Simulation summary

## trigonal Ti2Pt2Li2O9 [P-3c1, No. 165]
DFT (r2SCAN) results
calculated band gap: 2.2 eV